bare Ru(0001) slab, C atom (bonded to 3 H and N; one of 8 alike) of intact adsorbed Zr(NMe2)4, coverage 0.99 × 10¹⁴ cm⁻²
functional: PBEsol ΔSCF on r²SCAN+rVV10 geometries
remark: not checked against measurements
core-level C 1s binding-energy shift (relative to C bonded to 3 H and N in gaseous Zr(NMe2)4, a mean over 8 such atoms, after adding the adsorbate-free surface's work function): -0.35 eV

titanium disilicide (Cmcm), bound Ar–vacancy pair, with the vacancy on the Si site,, symmetry-distinct Si site of lowest energy, 4 Ar–Ti and 8 Ar–Si contacts
functional: r²SCAN
Bader charge of Ar: -0.23 e
Bader volume of Ar: 15.2 Å³

hydroxylated wurtzite ZnO(0001) surface with 5.6 OH per nm² in bridge sites, surface Zn atom (bonded to 5 O, and to Cl of the adsorbate; 0.9 Å below the adsorbate-free surface's top heavy atom) beside intact adsorbed AlCl3, coverage 0.92 × 10¹⁴ cm⁻²
functional: PBEsol ΔSCF on r²SCAN+rVV10 geometries
remark: its lab check passed, but had no case like this; the slab has an unscreened polarization field; partly dissociated, with a bond stretched by over 18%; the slab's own field lowers the top's lines by roughly 0.2 eV against the substrate's; at best metastable, as a reacted form is lower; a bond of the surface opens
core-level Zn 2p3/2 binding-energy shift (relative to the substrate's own line): -0.03 eV

AlSb (F-43m) with Mg on 3.12% of the Al sites (5.4×10²⁰ cm⁻³), periodic array of neutral dopants, at the undoped r2SCAN+rVV10 lattice, no spin-orbit coupling
functional: HSE06 on r²SCAN geometries
remark: this method missed its lab check
optical effective mass of the holes: 0.425 m_e
unscreened plasma energy: 1.32 eV

isolated Ni adatom on the clean, W-terminated WC(0001) surface
functional: rev-vdW-DF2
remark: the same calculation in r2SCAN+rVV10 missed its lab check on metal adatoms; the program warned about an electronic state
adsorption energy from the free atom (negative if bound): -4.819 eV

β-Si3N4(0001) with 6.0 NH2 and 6.0 NH per nm², etch step (*N)2GeF2 + HF(g) → (*N)GeF3···*NH (HF adding across the Ge-N back bond; once the site has reacted with 1 HF; Ge in place of the reacting Si atom; the site also has a dative bond to *NH2), 1.50 nm² cell
functional: rev-vdW-DF2//r²SCAN+rVV10
remark: r2SCAN+rVV10 missed its lab check on barriers
activation barrier (from the adsorbed state): 0.75 eV
transition-state energy (relative to the separated reactants): -0.12 eV
reverse barrier: 0.35 eV

reaction Cu(P(CH3)3)Cp(g) + 1/2 Al(C2H5)3(g) → Cu(s) + 1/2 Al(C2H5)2Cp(g) + 1/2 CpH(g) + P(CH3)3(g) + 1/2 C2H4(g)
functional: ωB97M-V with measured sublimation enthalpies
remark: this method missed its lab check
reaction enthalpy at 298 K: -0.03 eV

clean (110)-oriented In0.5Ga0.5As surface, surface As atom (bonded to 2 Ga and In, and to O of the adsorbate; 0.6 Å below the adsorbate-free surface's top heavy atom) beside intact adsorbed O3, coverage 0.69 × 10¹⁴ cm⁻²
functional: HSE06 ΔSCF on r²SCAN+rVV10 geometries
remark: its lab check passed, but had no case like this; the alloy is an ordered stand-in; its calibration, in a metal, may not carry over; at best metastable, as a reacted form is lower
core-level As 3d5/2 binding energy (from the vacuum level of the adsorbate-free surface, calibrated to one measured line): 46.81 eV

alpha-quartz germanium dioxide (P3121), Ni in an interstitial position (Ni_i), in the lowest-lying minimum on its diffusion path
functional: HSE06
remark: a rival form or path lies close; the supercell may bias an open shell's anisotropy; not checked against measurements
lowest principal value of the elastic dipole (positive if it expands the crystal) (charge +2, Fermi level at the valence band top): -2.2 eV
middle principal value of the elastic dipole (positive if it expands the crystal) (charge +2, Fermi level at the valence band top): 0.1 eV
highest principal value of the elastic dipole (positive if it expands the crystal) (charge +2, Fermi level at the valence band top): 2.4 eV

reaction CoCp(CO)* → Co(CO)* + (Cp)* on Co(0001)
functional: harmonic transition-state theory on rev-vdW-DF2
remark: this method missed its lab check on barriers; a ligand is bound by another atom than usual; the saddle has no imaginary mode on a rigid slab; the barrier may be far too high, as the path may not begin at the reactant's lowest pose
log10 of the backward rate constant in s⁻¹ (300 °C, per site at unit coverages): 10.3

amorphous mixed oxide of indium, gallium and zinc in the atomic proportions 3:1:1, In atom (bonded to 6 O; 2.11 Å from the defect) at an O vacancy (charge +2; the missing O was bonded to 2 In and 1 Ga; nearest metals Ga at 1.7 Å, In at 2.1 Å, In at 2.3 Å, In at 3.2 Å and Ga at 3.3 Å)
functional: LAK on r²SCAN geometries
remark: such values missed their lab check, which had only other elements; a learned potential made the glass
quadrupole coupling C_Q of ¹¹⁵In: -187 MHz

amorphous mixed oxide of indium, gallium and zinc in the atomic proportions 1:4:1, In atom (with a share of the trapped electrons; neighbours O at 2.16, 2.17, 2.24 and 2.31 Å; nearest metal Ga at 2.94 Å; 1.8 Å from the defect) at an O vacancy holding one H (charge -1; as H on metal; the missing O was bonded to 1 In and 2 Ga; nearest metals In at 1.8 Å, Ga at 1.8 Å, Ga at 2.4 Å, Ga at 3.2 Å and Ga at 3.3 Å)
functional: r²SCAN ΔSCF
remark: not checked against measurements; a learned potential made the glass; metals trap two of the electrons, and in HSE06 such forms are almost never as stable as charge +1; without the cell's charged background, about 0.2 eV higher per unit of positive charge
core-level In 3d binding-energy shift (relative to its element's mean in the defect-free film): -0.60 eV

cassiterite (tin dioxide), Ga replacing Sn paired with an O vacancy defect (Ga_Sn–Vac_O), charge +2, spin 1/2, about Cs symmetry, nucleus: Sn with 6 O at 2.02 to 2.20 Å, 2.2 Å from the atom with the most spin
functional: PBEsol on HSE06 geometries
net spin on the atom (in its Voronoi cell): -0.006 electrons

the reaction Al(CH3)Cl2* → Al(CH3)Cl* + Cl* on Al-terminated D023-ZrAl3(110)
functional: harmonic transition-state theory on r²SCAN+rVV10//rev-vdW-DF2
remark: the same calculation in rev-vdW-DF2 missed its lab check on barriers
log10 of the forward rate constant in s⁻¹ (200 °C): 11.1
log10 of the forward rate constant in s⁻¹ (300 °C): 11.4
log10 of the forward rate constant in s⁻¹ (400 °C): 11.6
log10 of the backward rate constant in s⁻¹ (300 °C, per site at unit coverages): 11.2
log10 of the reaction probability per collision from the gas (300 °C): 0.0

product complex of the gas-phase protolysis Co(EtCp)2 + CH3OH → Co(CH3O)(EtCp) + EtCpH, doublet; EtCpH: 1-ethylcyclopentadiene
functional: r²SCAN-D4//ωB97X-D3(BJ)
remark: not checked against measurements
enthalpy at 298 K relative to the separated reactants: 27.9 kJ/mol

unfunctionalized NiAl(110), ordered monolayer of the carboxylic acid C3H6O2 (R-COOH → RCOO* + ½ H2, R = ethyl)
functional: optB88-vdW on rev-vdW-DF2 geometries
remark: not checked against measurements; a small difference, which magnifies errors
reaction energy per added molecule (on going from 3.46 to 4.33 per nm², negative if favourable): -2.0 eV

α-cristobalite SiO2(101) with a single-silanol density of 4.9 nm⁻², reaction Mg-O-H* + TiCl4 → Mg-O-TiCl3* + HCl (next cycle's ligand exchange; following O-H* + MgCp2 → O-Mg(C5H5)* + CpH and then O-Mg(C5H5)* + H2O → O-Mg(OH)* + CpH; the grafted Mg is bonded to two O and one OH of the surface), 1.63 nm² supercell
functional: HSE06-D3(BJ)//r²SCAN+rVV10
remark: not checked against measurements; the reference surface relaxed to a lower form; the starting fragment isn't quite the equation's
reaction energy (from the separated reactants to the separated products): -0.62 eV
reaction energy (from the separated reactants to the separated products, at the best site found): -0.73 eV
reaction energy (from the separated reactants to the adsorbed products, before desorption): -1.03 eV
desorption energy of the gaseous product: 0.41 eV

(110) face of GaP with no preadsorbed species, etch step *PH2 + *PH → *P + PH3(g) (PH3 forming from PH2 and a neighbouring PH; once the site has reacted with 3 HBr), 1.25 nm² surface cell
functional: r²SCAN+rVV10
change in the cell's outward dipole (at the transition state, from the surface before the step): -0.01 e Å

bare 4H-SiC(11-20), Cl atom (bonded to Si, and to Si of the surface) of intact adsorbed SiMe3Cl, coverage 0.93 per nm²
functional: r²SCAN+rVV10
remark: at best metastable, as a reacted form is lower
bond length Cl-Si: 2.18 Å
bond length Cl-Si (to the surface): 2.36 Å
height above the adsorbate-free surface's top heavy atom: 1.9 Å

baddeleyite (zirconia), Cl replacing O (Cl_O), 3-fold Zr-coordinated O site, mean distance 2.09 Å, total magnetic moment 1 μB for q = +2 and 0 μB for q = +1
functional: HSE06
remark: one charge is never the lowest (negative U); from an extrapolated curve; such barriers missed their lab check, and real ones can be far lower
Marcus capture barrier (electron capture at charge +2): 2.44 eV

(0001) surface of α-Al2O3, hydroxylated with 5.1 terminal and 5.1 bridging OH per nm², reaction O-H* + InMe3 → O-InMe2* + CH4 (first ligand exchange), 1.37 nm² supercell
functional: r²SCAN+rVV10
remark: this method missed its lab check on barriers; includes a rearrangement after desorption
overall barrier (largest rise from any state to a later one, desorption included): 0.53 eV

gaseous Mo(CO)5(NMe3), name: pentacarbonyl(trimethylamine)molybdenum
functional: ωB97X-D3(BJ)
Hirshfeld charge on the Mo atom: 0.20 e
least positive Hirshfeld charge on one carbonyl ligand: -0.14 e
most positive Hirshfeld charge on one carbonyl ligand: -0.07 e
Hirshfeld charge on the trimethylamine ligand: 0.20 e

uncovered (110) surface of TiO2 with the rutile structure, ordered monolayer of the phosphonic acid C2H7O3P (R-PO(OH)2 → RPO3H* + H*, R = ethyl, H* on a surface anion), Γ = 2.61 molecules nm⁻², 1/cell
functional: r²SCAN+rVV10 on rev-vdW-DF2 geometries
remark: not checked against measurements; sensitive to the slab's thickness
reaction energy per molecule (from the uncoated surface and the gas, negative if favourable): -2.96 eV

Si3N4 on Si(001), Si atom (bonded to 4 N at 1.72 to 1.78 Å; 2.7 Å from the defect's centre; 3.8 Å into the amorphous Si3N4 from the interface) at an N vacancy (charge +1; 1.6 Å into the amorphous Si3N4 from the interface) in a stack
functional: HSE06 ΔSCF
remark: atoms' shifts narrowly missed their lab check; one small model of the interface; the frozen core made Si's shifts 12% too large in test molecules
core-level Si 2p binding-energy shift (relative to the same atom without the defect): 0.55 eV

O vacancy in the near-interface region of SiO2 on polar-face Al0.25Ga0.75N, 1.1 Å into the amorphous SiO2 from interface 2, the N face, (000-1), of Al0.25Ga0.75N against SiO2, total charge 0, reaction: Si-Si + a free H atom → Si• + H-Si, or a bridge of H
functional: RPBE
remark: one path at one site in one model; not checked against measurements
energy of the initial state relative to the neutral site alone and a free H atom: 0.27 eV
energy of the transition state relative to the neutral site alone and a free H atom: 0.45 eV
energy of the final state relative to the neutral site alone and a free H atom: -0.93 eV

dissociation of adsorbed SiH(CH3)3 to adsorbed SiH(CH3)2 and CH3 on the Mo(110) surface with (CH3)3CN preadsorbed at a coverage of 2.9 nm⁻², surface cell area 1.75 nm²
functional: optB88-vdW//rev-vdW-DF2
remark: the same calculation in rev-vdW-DF2 missed its lab check on clean surfaces' barriers; only an estimate, as no saddle converged
activation barrier from the adsorbed reactant: 1.15 eV
energy of the transition state relative to the gas-phase reactant: 0.61 eV

amorphous InZnO_x (In/Zn = 5/1), Zn atom (bonded to 5 O at 2.00 to 2.20 Å), sample 4, generated by quenching, no defect introduced
functional: r²SCAN with semicore states
remark: such values missed their lab check; a learned potential made the glass
quadrupole coupling C_Q of ⁶⁷Zn: -19.0 MHz

magnesium-doped AlAs (F-43m) with a dopant concentration of 6.8×10²⁰ atoms/cm³ (3.12% of the aluminum replaced), neutral dopants in a periodic supercell, undoped r2SCAN lattice parameters, without SOC
functional: r²SCAN
remark: not checked against measurements
number of free holes per dopant: 1

reaction AlH3(N(CH3)3)* → AlH2(N(CH3)3)* + H* on Al-terminated Al3Ta(110) precovered with 3.6 N(CH3)2 per nm², surface cell area 1.4 nm²
functional: harmonic transition-state theory on optB88-vdW//rev-vdW-DF2
remark: the same calculation in rev-vdW-DF2 missed its lab check on clean surfaces' barriers; the layer rearranges into a higher form than its reference, and a lower one may exist; any barrier to entering the layer is left out; only an estimate, as no saddle converged; may be too fast, as any rise to the separated fragments isn't counted
log10 of the reaction probability per collision from the gas (300 °C, if the layer doesn't block it): -1.0

amorphous GaZnO_x (Ga/Zn = 1/2), O atom (bonded to 1 Ga and 2 Zn; 2.97 Å from the defect) at an O vacancy holding one H (charge +1; as H on metal; the missing O was bonded to 1 Ga and 2 Zn; nearest metals Ga at 1.7 Å, Zn at 1.9 Å, Zn at 3.3 Å, Zn at 3.3 Å and Ga at 3.3 Å)
functional: r²SCAN
remark: not checked against measurements; a learned potential made the glass; without the cell's charged background, about 0.2 eV higher per unit of positive charge; with the core hole its sign may differ
initial-state O 1s binding-energy shift (relative to its element's mean in the defect-free film): -0.61 eV
initial-state O 1s binding-energy shift (relative to the same atom without the defect): -0.05 eV

dissociation of adsorbed SiI2CH3 into adsorbed SiICH3 and I on the Si/Ti-terminated Ti5Si3(0001) surface
functional: harmonic transition-state theory on rev-vdW-DF2
remark: this method missed its lab check on barriers; the program warned about an electronic state; no saddle was found on the path
log10 of the forward rate constant in s⁻¹ (200 °C): 5.8
log10 of the forward rate constant in s⁻¹ (300 °C): 7.3
log10 of the forward rate constant in s⁻¹ (400 °C): 8.3
log10 of the backward rate constant in s⁻¹ (300 °C, per site at unit coverages): -3.6

niobium phosphide (I41md), free-standing (100) slab, 0.67 nm thick,, 4-atomic-layer slab, ordered F adsorption on the top side at a coverage of 2.6 × 10¹⁴ atoms/cm²
functional: r²SCAN
remark: not checked against measurements
adsorption energy per F atom (against ½ F2, negative if bound, without zero-point energy): -5.18 eV